First-principles data

crystal; symmetry; system; functional; remark; result
single Cr atom on freestanding 1T-HfS2 monolayer with one S vacancy in the top S layer; -; -; r2SCAN+rVV10; this method missed its lab check; "binding energy (at its deepest site, against the free atom, positive if bound) 2.55 eV; energy relative to the free atom (at the transition state for passing through) -0.48 eV; energy relative to bulk Cr (at its deepest site) 1.20 eV; energy relative to bulk Cr (at the transition state for passing through) 3.27 eV; energy relative to an adatom on the pristine sheet (at its deepest site) -0.16 eV; energy relative to an adatom on the pristine sheet (at the transition state for passing through) 1.92 eV"
a shorted capacitor of wurtzite Al0.67Sc0.33N (0001) between Al(111) electrodes; -; 8 cation planes thick, ordered alloy with zigzag chains of the rarer cation, fcc Al strained to fit the film, abrupt single-domain model, with 1 N removed and 1 O added for each outermost cation at its top interface, polarized toward the top interface; RPBE on r2SCAN+rVV10 geometries; "not checked against measurements; an electrode reconstructed; carriers spilled into the film in r2SCAN+rVV10, so barriers and fields reflect a pinned band edge, not the interface; an electrode reconstructed in the reference capacitor"; shift of the top interface's electron barrier from the stoichiometric interface's -1.44 eV
gas-phase reaction Hf(NMe2)3(OMe) → HfH(NMe2)3 + HCHO; -; -; transition-state theory on ωB97M(2)//PBE0-D3(BJ); "not checked against measurements; the saddle lies below the separated products"; "log10 of the high-pressure rate constant in s⁻¹ (200 °C) -13.5; log10 of the high-pressure rate constant in s⁻¹ (300 °C) -8.8; log10 of the high-pressure rate constant in s⁻¹ (400 °C) -5.5"
Si0.5Ge0.5(100)-(2×1):Cl (one Cl per dimer atom); -; etch step (*Ge)2(*GeCl)SiCl + HCl(g) → (*Ge)2SiCl2 + *GeHCl (HCl breaking the Si-Ge dimer bond), Si site, starting coordination 1 Cl (2.04 Å) + 3 Ge (2.38, 2.39, 2.46 Å), rupture of the 2.46 Å bond, lateral cell area 1.22 nm²; rev-vdW-DF2//r2SCAN+rVV10; "r2SCAN+rVV10 missed its lab check on barriers; one random arrangement of the alloy"; "activation barrier (from the adsorbed state) 1.54 eV; transition-state energy (relative to the separated reactants) 1.38 eV; reverse barrier 1.46 eV; overall barrier (largest rise from any state to a later one) 1.54 eV"
gas-phase reaction HfBr4 → HfBr3 + Br; -; -; a collision-limit estimate on r2SCAN-D4//PBE0-D3(BJ) with Lindemann falloff; not checked against measurements; log10 of an upper bound on the rate constant in s⁻¹ (300 °C, in 100 Pa of N2) -22.6
free-standing (100) slab of polar orthorhombic (Pca21) Hf0.5Zr0.5O2 with 6 cation layers; -; c is the polar axis, cation planes alternate between Hf and Zr, top and bottom surfaces each carry 2 excess O as peroxide per cell (26 Å²); one-shot HSE06 on r2SCAN+rVV10 orbitals and geometries; "not checked against measurements; the k-mesh can miss a band edge"; "electron affinity (from the bulk band edge, polarization's positive face) 4.02 eV; electron affinity (from the bulk band edge, polarization's negative face) 4.17 eV"
W(NtBu)2(NMe2)2 adsorbed on hydroxylated monoclinic HfO2(-111), with 2.3 terminal OH and 2.3 bridging OH per nm²; -; associative (non-dissociative) adsorption at 0.57 nm⁻²; r2SCAN+rVV10; "not checked against measurements; at best metastable, as a reacted form is lower in r2SCAN+rVV10"; adsorption energy (negative if bound) -2.07 eV
quartz-type GeO2; -; N-for-O substitution, lowest-energy configuration for each charge state; DD-r2SCAN; not checked against measurements; "relaxation volume (charge -1, Fermi level at the valence band top) 1.0 Å³; relaxation volume (charge -1, Fermi level at the conduction band bottom) -6.5 Å³; slope of the formation energy with tensile biaxial strain in the (001) plane (charge -1, Fermi level at the valence band top) -6 meV/%; slope of the formation energy with tensile strain under uniaxial stress along [100] (charge -1, Fermi level at the valence band top, minimum over orientations) -7 meV/%; slope of the formation energy with tensile strain under uniaxial stress along [100] (charge -1, Fermi level at the valence band top, maximum over orientations) 7 meV/%"
the gas-phase reaction VFCl3 → VCl3 + F; -; -; PBE0-D3(BJ); -; "V-F distance to the leaving ligand in the reactant 1.708 Å; total Wiberg-Mayer bond order to the leaving ligand 0.90; relaxed force constant of the bond that breaks 486 N/m; Bader charge on the leaving ligand in the reactant -0.58 e; electronic dissociation energy to unrelaxed fragments 471 kJ/mol"
single Ca atom on freestanding graphene with a four-atom vacancy (one C atom and its three neighbours missing); -; at the site where it adsorbs; r2SCAN+rVV10; this method missed its lab check; distance from the sheet's mid-plane 1.18 Å
otherwise H-covered Si(001)-2×1 under +3.0% in-plane strain; -; reaction Cl* + H* → HCl(g) (recombinative desorption) at the two atoms of one dimer (Si-Cl and Si-H), surface supercell of 2.51 nm²; r2SCAN+rVV10; not checked against measurements; "reaction energy (to the separated products) 3.02 eV; reaction energy (to the adsorbed products, before desorption) 2.76 eV; desorption energy of the gaseous product 0.26 eV"
low-density a-InGaZnO4 (ρ = 5.24 g/cm³); -; "O atom (bonded to 2 In and 1 Ga; to 2 In, 1 Ga and 1 Zn without the defect; 3.06 Å from the defect) at an O vacancy holding two H (charge +2; as one H on metal and a hydroxyl; the missing O was bonded to 2 In and 1 Ga; nearest metals Ga at 1.8 Å, In at 2.3 Å, In at 2.4 Å, Ga at 3.2 Å and In at 3.4 Å)"; r2SCAN meta-GGA; "not checked against measurements; a learned potential made the glass; without the cell's charged background, about 0.2 eV higher per unit of positive charge; with the core hole its sign may differ"; "initial-state O 1s binding-energy shift (relative to its element's mean in the defect-free film) 0.08 eV; initial-state O 1s binding-energy shift (relative to the same atom without the defect) 0.34 eV"
gas-phase reaction Hf(NMe2)4(CO) → Hf(NMe2)4 + CO; -; -; PBE0-D3(BJ); not checked against measurements; "bond dissociation enthalpy at 298 K 19.0 kJ/mol; reaction entropy at 298 K and 1 bar 152 J/(mol K)"
amorphous Si3N4 with 4.3×10¹⁴ cm⁻² NH2 and 4.3×10¹⁴ cm⁻² NH; -; reaction NH2* + MeSH → SMe* + NH3 (MeSH = methanethiol), 10 Pa gas pressure, 1.16 nm² cell; transition-state theory on rev-vdW-DF2//r2SCAN+rVV10; "this method missed its lab check on sticking probabilities; its edge-sharing tetrahedra may be unusually reactive; one patch of a glass that a learned potential made; the slab has a lower form"; "Arrhenius activation energy of the reaction from the adsorbed state (250 °C) 1.09 eV; log10 of the rate constant of the reaction from the adsorbed state in s⁻¹ (250 °C) 1.3; log10 of the reverse rate constant in s⁻¹ (250 °C) 0.8; log10 of the reaction probability per collision (250 °C) -10.1"
Au_2 on the α-cristobalite SiO2(101) surface, surface F concentration 4.9 nm⁻²; -; before reaction with the surface; r2SCAN+rVV10; this method missed its lab check; energy of the heaped or upright form less the flat-lying form -0.10 eV
MgO; Fm-3m, no. 225; recoil event initiated on the oxygen sublattice, PKA coordinated by 6 Mg, 184-atom supercell, 0 K, recoil direction [-0.38 0.53 1], 33° from the direction to a bonded neighbor, impact parameter 1.1 Å with the Mg atom 1.8 Å ahead, single trajectory, PKA energy 35.7 eV; PBEsol on r2SCAN geometries; not checked against measurements; energy stored in the relaxed damage 9.31 eV
Ti5Si3; P63/mcm; Ru migration by the vacancy mechanism, on Ti's site, paired with a vacancy of Ti; r2SCAN meta-GGA; this method missed its lab check; activation energy of diffusion at a fixed vacancy concentration 2.94 eV
polar dissociation of an isolated FeCl3 molecule to FeCl2⁺ and Cl⁻ by electron impact; -; -; B2GP-PLYP-D3(BJ)//ωB97X-D3(BJ); not checked against measurements; thermochemical threshold energy at 0 K 8.93 eV
aqueous cleavage of the Si-O bond of Si(CH2SiH3)(OH)2-OSiH3 (a cluster model of a low-k film or a silane's monolayer) by OH⁻; -; 3 added explicit waters, c(etchant) = 1 mol/L, along the associative path; ωB97M-V/SMD//B3LYP-D4; this method missed its lab check; "Gibbs energy barrier at 25 °C (largest rise from the reactants or any minimum reached first) 63.8 kJ/mol; log10 of the Eyring rate per bond in s⁻¹ (25 °C, 1 mol/L of etchant) 1.6; log10 of the second-order Eyring rate constant per bond in L mol⁻¹ s⁻¹ (25 °C, dilute limit) 4.7"
zinc-blende GaP; F-43m; Si on Ga's site, charge +1, no free-carrier scattering, 1e20 defects/cm³; HSE06 (partly with r2SCAN force constants) + T-matrix and Boltzmann transport; "the same calculation in r2SCAN missed its lab check on dopants that give free carriers; the defect's scattering is probably a little low"; lattice thermal conductivity at 300 K (with only the defect's force-constant change) 97.5 W/(m K)
Al12Re; Im-3, no. 204; structure optimized with r2SCAN; HSE06 hybrid DFT; -; product ρλ of resistivity and mean free path (constant mean free path) 24.6 ×10⁻¹⁶ Ω m²
GeAsSe; Pnna; interstitial Na, with the pure elements as reservoirs; HSE06 hybrid DFT; "a lower state may be missing; not checked against measurements"; "formation energy with Fermi level in mid gap -1.05 eV; most stable charge with Fermi level in mid gap 1 e; formation energy with Fermi level at valence band top (charge +1) -2.21 eV"
B solute atom at the [0001]-tilt Σ7 (21-30) symmetric GB in hexagonal close-packed Ru; -; most favorable segregation site, 1 solute per 0.61 nm²; r2SCAN meta-GGA; -; "shortest B-Ru distance from the solute 2.01 Å; Bader charge of the B solute -0.09 e; Voronoi volume of the B solute 10.2 Å³"
dissociation of adsorbed CH2CHCHC into CHCHCHC* and H* on Si-terminated NbSi2(10-12); -; -; harmonic transition-state theory on rev-vdW-DF2; this method missed its lab check on barriers; "log10 of the forward rate constant in s⁻¹ (200 °C) 6.3; log10 of the forward rate constant in s⁻¹ (300 °C) 7.5; log10 of the forward rate constant in s⁻¹ (400 °C) 8.4; log10 of the backward rate constant in s⁻¹ (300 °C, per site at unit coverages) 3.1"
planar-constrained hexagonal h-GaN with 41.7% of the cations replaced by Sc; -; fully relaxed, single Ga28Sc20N48 SQS; DFT-LDA; not checked against measurements; energy relative to the wurtzite phase 114.3 meV per formula unit
gas-phase dissociative ionization e⁻ + PH2(NMe2) → PH2 + NMe2⁺ + 2 e⁻; -; -; CCSD(T)//ωB97X-D3(BJ); "not checked against measurements; a ground state's spin is unsure; the ion is taken intact, though it has a lower isomer"; thermochemical threshold energy at 0 K 11.74 eV
gaseous Ru(cod)(CO)2; -; name: dicarbonyl(1,5-cyclooctadiene)ruthenium; ωB97X-D3(BJ); -; "Hirshfeld charge on the Ru atom 0.24 e; Hirshfeld charge on the 1,5-cyclooctadiene ligand -0.05 e; least positive Hirshfeld charge on one carbonyl ligand -0.13 e; most positive Hirshfeld charge on one carbonyl ligand -0.06 e"
2H-MoSe2; -; Al-for-Mo substitution; r2SCAN+rVV10; the spin is unsure; local moment on the Al atom (charge -2, in its PAW sphere) 0.00 μB
Ge; Fd-3m, no. 227; tensile axis ∥ [210], all other σ_ij = 0; HSE06 on r2SCAN geometries; "the same calculation in r2SCAN missed its lab check; a rough estimate, from a coarse k-mesh"; ideal tensile strength (estimated at r2SCAN's peak strain) 14.3 GPa
gaseous SiOBr; -; name: bromooxosilicon; binary-encounter-Bethe (BEB) theory on Hartree-Fock orbitals with an ωB97M-V threshold; not checked against measurements; "electron-impact ionization rate coefficient (Maxwellian electrons, kT = 2 eV) 1.5e-16 m³/s; electron-impact ionization rate coefficient (Maxwellian electrons, kT = 3 eV) 1.4e-15 m³/s; electron-impact ionization rate coefficient (Maxwellian electrons, kT = 5 eV) 9.8e-15 m³/s; electron-impact ionization rate coefficient (Maxwellian electrons, kT = 10 eV) 5.3e-14 m³/s"
hydroxylated cubic bixbyite In2O3(111) at a bridging OH coverage of 3.4 per nm²; -; band of the symmetric C-H stretch of CH3 bonded to Si (3 modes per cell) at the reacting site after the step O-H* + SiMe3(NMe2) → O-SiMe3* + HNMe2, simulation cell of 1.8 nm²; GGA-PBEsol; the product may have lower forms; mean length of the stretching bonds 1.106 Å
amorphous Al2O3 at zero adsorbate coverage; -; "top Al atom (originally bonded to 3 O) carrying 1 Me2amd (the surface has 1 H on its O atoms; Me2amd = N,N'-dimethylacetamidinate), cell area 1.11 nm²"; r2SCAN+rVV10; one patch of a glass that a learned potential made; "Bader charge of the Al atom 2.57 e; total Bader charge of the ligands -0.82 e; outward displacement of the Al atom 0.47 Å; length of the Al atom's shortest bond to the surface 1.70 Å; number of the Al atom's remaining bonds to the surface 3"